Simulation summary

Compound; Symmetry; System; Theory; Remark; Result
Mn₂Pd₉Te; P4/mmm, #123; -; r²SCAN+SOC; -; "orbital moments (spins along c, Mn) 0.012 μB; orbital moments (spins along c, Te) 0.002 μB; orbital moments (spins along a, Mn) 0.013 μB; orbital moments (spins along a, Te) 0.002 μB"
Cmc2₁ Si₂N₂O (100) on an I4/mmm RbAgO (101) substrate; -; -; r²SCAN+rVV10; -; "work of separation 1.58 J/m²; interface dipole 1.69 eV"
MnAgAu₄Al₂; R3̄m, #166; -; r²SCAN+SOC; -; "orbital moments (spins along c, Mn) -0.013 μB; orbital moments (spins along c, Al) 0.000 μB; orbital moments (spins along a, Mn) -0.011 μB; orbital moments (spins along a, Al) -0.004 μB"
MgCrON; P4/mmm, #123; -; r²SCAN+SOC; -; orbital moments (spins along a, Cr) -0.023 μB
Au₃ScO₆; P1̄, #2; -; r2SCAN; -; electron polaron mass 3.2 m_e
BaAl₂Si₂; Cmcm, #63; positive charge carriers (holes); r²SCAN+SOC; The undoped crystal's own electrons and holes change the coefficient by 10 μV/K or more up to 10²¹ per cm³ at 300 K, up to 10²¹ at 600 K and up to 10²¹ at 900 K, and the second set's often at heavier doping and lower temperature too. Those values, of which some even have their sign reversed, hang on the overlap, and on giving electrons and holes the same relaxation time. r2SCAN can close a real gap; "highest power factor over relaxation time (300 K) 0.26 ×10¹⁰ W/(m K² s); highest power factor over relaxation time (600 K) 0.84 ×10¹⁰ W/(m K² s); highest power factor over relaxation time (900 K) 1.6 ×10¹⁰ W/(m K² s)"
AgBi₂RuO₈; Cmmm, #65; -; r2SCAN; -; "rms displacement along one axis at 0 K (Ag) 0.036 Å; rms displacement along one axis at 0 K (Bi) 0.029 Å; rms displacement along one axis at 0 K (Ru) 0.031 Å; rms displacement along one axis at 0 K (O) 0.061 Å"
Ca₂LaAg; Cmcm, #63; -; r2SCAN; -; magnetic moment 0.0 μB/atom